DFT results

At the RPBE//rev-vdW-DF2 level, the reaction Si2H6* → 2 SiH3* on Si-terminated MnP-type RhSi(011) (axes b < a < c) precovered with 12.6 Si per nm² (1.58 nm² cell) (remark: not checked against measurements; the search may have missed a lower arrangement of the layer) shows a reaction energy (each species adsorbed separately) of -1.00 eV.

At the rev-vdW-DF2 level, splitting of AlH(N(CH3)3)* into AlH* and N(CH3)3* on the Al/Ru termination of RuAl(110) (remark: this method puts whole depositions too far uphill) shows a reaction energy (each species adsorbed separately) of 0.41 eV.

At the optB88-vdW//rev-vdW-DF2 level, *Al(C2H5)2 + *Ti(CH3)Cl3 → *Al(C2H5)2Cl + *Ti(CH3)Cl2 on Al-terminated Al3Ti(110) (remark: this method puts whole depositions too far uphill) shows a reaction energy (each species adsorbed separately) of 0.36 eV.

According to optB88-vdW//rev-vdW-DF2, HfH(NH)(ads) → HfH(ads) + NH(ads) on mixed-terminated (Hf/N) HfN(100) (remark: this method puts whole depositions too far uphill) has a reaction energy (each species adsorbed separately) of 2.15 eV.

At the RPBE//r2SCAN+rVV10 level, the ligand transfer F* + SiCl3(CH3) → Cl* + SiFCl2(CH3), which hands Cl to a top Ga atom (originally bonded to 5 F) on GaF3(01-12) at its fivefold site (2.01 nm² cell) (remark: not checked against measurements; the ligand ends on another atom) shows a reaction energy (from the separated reactants to the separated products) of -0.57 eV and a desorption energy of the gaseous product of -0.81 eV.

According to r2SCAN+rVV10, the reaction SiH2CH3* + H* → SiH2* + CH4(g) (elimination from an adsorbed fragment; the group's CH3 leaves with the other site's H) at two bonded surface atoms (Ge-SiH2CH3 and Ge-H) on Ge(110) with H termination away from the reaction site (1.36 nm² cell) (remark: not checked against measurements) has a reaction energy (to the separated products, at the best site found) of 1.33 eV.

According to rev-vdW-DF2, the elementary step CH3F* + * → CH3* + F* on NiAl(100) with Al termination (remark: not checked against measurements) has a reaction energy (each species adsorbed separately) of -3.10 eV.

According to rev-vdW-DF2//r2SCAN+rVV10, the etch step *TaBr3 + *Br → TaBr4(g) (the Ta is an adatom, and takes Br from the terrace) on Ta(110) with its terrace covered by 0.8 Br per nm² (1.23 nm² cell) (remark: not checked against measurements) has a reaction energy (to the adsorbed product in its lowest form found) of 0.47 eV.

At the r2SCAN+rVV10//rev-vdW-DF2 level, CH3N(CH2)CH2* → CH2N(CH2)CH2* + H* on Al/Cu-terminated η2-CuAl(001) (axes b < c < a) (remark: not checked against measurements) shows a reaction energy (each species adsorbed separately) of 0.83 eV.

At the r2SCAN+rVV10//rev-vdW-DF2 level, the reaction AlH2(CH3)* → AlH2* + CH3* on Al-terminated D023-ZrAl3(110) (remark: this method puts whole depositions too far uphill) shows a reaction energy (each species adsorbed separately) of 0.65 eV.

At the RPBE//rev-vdW-DF2 level, HCOOH* → HCOO* + H* on Ru(10-15) with 2.4 nm⁻² of preadsorbed N,N'-dimethylacetamidinate (1.69 nm² cell, Me-amd: N,N'-dimethylacetamidinate) (remark: not checked against measurements) shows a reaction energy (each species adsorbed separately) of -1.00 eV.

At the rev-vdW-DF2 on r2SCAN+rVV10 geometries level, the reaction Si-C + H2S → Si-SH + H-C of one molecule with one Si-C bond in CH2-bridged OSG (SiCOH) with CH2 at 25% of the bridging sites (modeled as Si32C16O48H32) (at one 1.85 Å bond picked as typical, with the attacked Si bonded to 2 O and 2 C, and the leaving C to 2 H and 2 Si at angles of 110°, 110° and 111° to the bond) (remark: the same calculation in r2SCAN+rVV10 missed its lab check on reaction energies; the glass is a bond-switching model) shows a reaction energy (from the free gas and the empty glass, negative if favourable) of 0.57 eV.

At the PBE0-D3(BJ) on r2SCAN+rVV10 geometries level, the reaction B-N + HBr → B-Br + H-N of one molecule with one B-N bond in amorphous SiBCN with 8% H (modelled as Si28B24N54C8H10) (at one 1.46 Å bond picked for a low transition state, with the attacked B bonded to 2 N and 1 C, and the leaving N to 1 B and 2 Si at angles of 109° and 114° to the bond) (remark: the same calculation in r2SCAN+rVV10 missed its lab check on reaction energies; the glass is a bond-switching model; this glass's gap and easiest reactions may be those of defects; the molecule falls apart with no barrier; the attacked bond doesn't fully break) shows a reaction energy (from the free gas and the empty glass, negative if favourable) of -1.31 eV.

At the RPBE//rev-vdW-DF2 level, the reaction Al(N(CH3)2)(Cp)* → Al(Cp)* + N(CH3)2* on Al/Cu-terminated θ-CuAl2(101) (remark: this method puts whole depositions too far uphill) shows a reaction energy (each species adsorbed separately) of -0.21 eV.

At the RPBE//rev-vdW-DF2 level, the reaction Hf(MeCp)2* + H* → Hf(MeCp)* + MeCpH* on Si-terminated HfSi(210) (axes b < c < a) (MeCpH: 1-methylcyclopentadiene) (remark: this method puts whole depositions too far uphill) shows a reaction energy (each species adsorbed separately) of 0.16 eV.

At the rev-vdW-DF2 level, HCl* + O* → OH* + Cl* on an Al-terminated Ni2Al3(10-11) slab (remark: not checked against measurements) shows a reaction energy (each species adsorbed separately) of -1.46 eV.

According to RPBE//r2SCAN+rVV10, the etch step *ZrF2 + *O + HF(g) → *ZrF2-F + *O-H (HF splitting its H-F bond; once the site has reacted with 2 HF) on bare monoclinic ZrO2(001) (1.07 nm² cell) (remark: not checked against measurements; other bonds change too; the surface is metastable, as it has a lower form) has a reaction energy (from the separated reactants to the product, at the best site found) of -0.80 eV.

At the rev-vdW-DF2//r2SCAN+rVV10 level, the etch step (*O)3Si(OH) + HF(g) + NH3(g) → (*O)3SiF + H2O(g) + NH3(g) (HF replacing OH, with NH3 as the proton's relay) on hydroxylated α-cristobalite SiO2(101) with 4.9 single silanols per nm² (1.63 nm² cell) (remark: not checked against measurements) shows a reaction energy (from the separated reactants to the separated products) of -0.30 eV, a reaction energy (from the separated reactants to the adsorbed products, before desorption) of -1.29 eV and a desorption energy of both gaseous products of 0.99 eV.

At the RPBE//r2SCAN+rVV10 level, the reaction CH3* + H* → CH4(g) (recombinative desorption) at two neighbouring top atoms (N-CH3 and N-H) on otherwise H-covered InN(000-1) (H on three top atoms in four, 1.30 nm² cell) (remark: not checked against measurements) shows a reaction energy (to the separated products) of 3.09 eV.

According to rev-vdW-DF2, the elementary step AlH(CH3)2* → AlH(CH3)* + CH3* on CoAl(110) (Al/Co termination) precovered with 6.6 Cl per nm² (0.91 nm² cell) (remark: this method puts whole depositions too far uphill; a bond is so stretched that an adsorbate may be little more than its pieces; an adsorbed state may be short-lived) has a reaction energy (each species adsorbed separately) of -0.24 eV.

At the rev-vdW-DF2//r2SCAN+rVV10 level, the etch step *Sn + *OH + HCl(g) → *Sn-Cl + H2O(g) (HCl turning OH into H2O; once the site has reacted with 1 HCl) on bare rutile SnO2(110) (1.29 nm² cell) (remark: not checked against measurements; sensitive to the slab's thickness) shows a reaction energy (from the separated reactants to the separated products) of 1.05 eV, a reaction energy (from the separated reactants to the separated products, at the best site found) of 0.12 eV and a reaction energy (from the separated reactants to the adsorbed products, before desorption) of -0.96 eV.

At the optB88-vdW//rev-vdW-DF2 level, the reaction CH3CH2OH* → CH3CHOH* + H* on Ir(111) precovered with 2.9 CH2CHCH2 per nm² (1.03 nm² cell) (remark: not checked against measurements) shows a reaction energy (each species adsorbed separately) of -0.08 eV.

According to rev-vdW-DF2 on r2SCAN+rVV10 geometries, the reaction Si-O + HF → Si-F + H-O of one molecule with one Si-O bond in Na2Si2O5 (amorphous) (at one 1.57 Å bond picked for a low transition state, with the attacked Si bonded to 4 O, and the leaving O to 1 Si and 3 Na at angles of 99°, 101° and 116° to the bond) (remark: the same calculation in r2SCAN+rVV10 missed its lab check on reaction energies; a learned potential made the glass; other bonds change too; the search is unsure in glasses with a metal; the molecule falls apart with no barrier; the attacked bond doesn't fully break) has a reaction energy (from the free gas and the empty glass, negative if favourable) of -0.82 eV.

According to r2SCAN on r2SCAN+rVV10 geometries, the reaction As-As + HF → As-F + H-As of one molecule with one As-As bond in As2Se3 (amorphous) (at one 2.57 Å bond picked for a low product, with the attacked As bonded to 2 Se and 1 As, and the leaving As to 2 Se and 1 As at angles of 97° and 98° to the bond) (remark: the same calculation in r2SCAN+rVV10 missed its lab check on reaction energies; a learned potential made the glass) has a reaction energy (from the free gas and the empty glass, negative if favourable) of 0.08 eV.

At the RPBE//r2SCAN+rVV10 level, the reaction C2H5* + H* → C2H6(g) (recombinative desorption) at the two atoms of one dimer (Ga-C2H5 and As-H) on GaAs(001)-c(4×4)α, otherwise clean (the dimer is the middle one of its block, 1.28 nm² cell) (remark: not checked against measurements; the surface rearranged as it relaxed) shows a reaction energy (to the separated products) of -0.76 eV, a reaction energy (to the adsorbed products, before desorption) of -0.61 eV and a desorption energy of the gaseous product of -0.15 eV.

According to rev-vdW-DF2 on r2SCAN+rVV10 geometries, the reaction Si-N + H2S → Si-SH + H-N of one molecule with one Si-N bond in Si2N2O (amorphous) (at one 1.72 Å bond picked for a low transition state, with the attacked Si bonded to 1 O and 3 N, and the leaving N to 3 Si at angles of 87° and 122° to the bond) (remark: the same calculation in r2SCAN+rVV10 missed its lab check on reaction energies; a learned potential made the glass; the attacked bond doesn't fully break) has a reaction energy (from the free gas and the empty glass, negative if favourable) of 0.72 eV.

According to RPBE//rev-vdW-DF2, the reaction Ti(C6H6)2* → Ti(cyclo[CCHCHCHCHCH])(C6H6)* + H* on Si/Ti-terminated C54-TiSi2(131) (axes a < b < c) (remark: this method puts whole depositions too far uphill) has a reaction energy (each species adsorbed separately) of -0.92 eV.

At the rev-vdW-DF2 level, C–SiCl bond scission in cyclo[C(CH3)(SiCl)CHCHCHCH]* giving (MeCp)* + SiCl* on Si-terminated ZrSi2(021) (lattice axes c < a < b) (remark: not checked against measurements) shows a reaction energy (each species adsorbed separately) of -0.81 eV.

According to RPBE//r2SCAN+rVV10, the reaction Bi (adatom) + P (top layer) → Bi (top layer) + P (adatom) (an adatom's exchange into the top layer) on clean InP(110) (1.47 nm² cell) (remark: not checked against measurements) has a reaction energy of 0.75 eV and a reaction energy (to the product, at the best site found) of 0.58 eV.

At the r2SCAN+rVV10//rev-vdW-DF2 level, the reaction IrF* → Ir* + F* on Al/Ir-terminated IrAl(110) precovered with 15.6 Al per nm² (1.02 nm² cell) (remark: this method puts whole depositions too far uphill; the surface itself rearranges) shows a reaction energy (each species adsorbed separately) of -0.62 eV.

At the HSE06-D3(BJ)//r2SCAN+rVV10 level, the ligand transfer F* + SiI(CH3)3 → I* + SiF(CH3)3, which hands I to the added Al atom (originally bonded to 5 F) on α-AlF3(01-12) with a single AlF3 ad-unit (1.92 nm² cell) (remark: not checked against measurements; the product has a lower form) shows a reaction energy (from the separated reactants to the separated products) of 0.81 eV and a desorption energy of the gaseous product of 1.47 eV.

According to rev-vdW-DF2, the elementary step MoF5(ads) + SiCl3(ads) → MoF4(ads) + SiCl3F(ads) on Mo/Si-terminated tetragonal MoSi2(110) (remark: this method puts whole depositions too far uphill) has a reaction energy (each species adsorbed separately) of -0.99 eV.